Computed values

We ran LAK on r2SCAN geometries on an In atom (neighbours O at 2.12, 2.13, 2.13, 2.17 and 2.21 Å; nearest metal In at 3.07 Å; 3.92 Å from the defect) at an O vacancy (charge +1; the missing O was bonded to 1 In and 3 Zn; nearest metals Zn at 1.7 Å, Zn at 2.3 Å, Zn at 2.4 Å, In at 2.6 Å and Zn at 3.3 Å) in amorphous In-Zn oxide (In:Zn = 1:5) (remark: a learned potential made the glass; this form is never the stable one in HSE06) and found that its s contribution to the local spin moment in the PAW sphere is 0.001 electrons, its atomic p spin population (PAW sphere) is 0.001 electrons and its on-site d spin population (PAW sphere) is 0.001 electrons.